Task: estimate the MACE-MPA-0+D3(BJ) (machine-learned potential) result for Sc$_2$BiSbSe$_6$ (space group Cm, no. 8) (shear strain of +4.5% between the [001] and [010] directions).
Answer: energy relative to the unstrained cell 4.242 meV/atom and shear stress 1.202 GPa

Q: What does PET-OMat-S (machine-learned potential) give for Lu$_3$O (space group P6$_3$/mcm, no. 193) ((10-10)-plane biaxial strain: +1.6%)?
A: The energy relative to the unstrained cell is 4.322 meV/atom and the mean in-plane stress, positive in tension is 1.937 GPa.

Q: What does PET-OMat-S (machine-learned potential) give for MnPdNiGa (space group I-4m2) (+1% biaxial strain in the (001) plane)?
A: The energy relative to the unstrained cell is 0.646 meV/atom and the mean in-plane stress, positive in tension is 0.719 GPa.

Q: What does SevenNet-0+D3(BJ) (machine-learned potential) give for Cd4HgS4Te (space group Cm) (-1.6% biaxial strain in the (001) plane)?
A: The energy relative to the unstrained cell is 2.018 meV/atom and the mean in-plane stress, positive in tension is -0.745 GPa.

Task: estimate the PET-OMat-S+D3(BJ) (machine-learned potential) result for CsVN2 (space group Fd-3m) (+0.5% uniaxial strain along [110]).
Answer: energy relative to the unstrained cell 0.175 meV/atom and uniaxial stress, positive in tension 0.613 GPa

Task: estimate the PET-OMat-S (machine-learned potential) result for AgInGa$_5$ (space group P4/mmm, no. 123) (+2.4% equibiaxial strain in (110), other strain components zero) (remark: doubtful: it relaxed to a cell whose proportions differ from the given one's by over 8%).
Answer: energy relative to the unstrained cell 6.615 meV/atom and mean in-plane stress, positive in tension 1.913 GPa

Q: What does MACE-MPA-0 (machine-learned potential) give for CrRhPtPd (space group P4mm, no. 99) ((100)-plane biaxial strain: +1.5%)?
A: The energy relative to the unstrained cell is 8.513 meV/atom and the mean in-plane stress, positive in tension is 6.169 GPa.

Task: estimate the HSE06 result for D019 WCo$_3$ ((10-10)-plane biaxial strain: +0.8%) (remark: doubtful).
Answer: energy relative to the unstrained cell 2.102 meV/atom and mean in-plane stress, positive in tension 3.223 GPa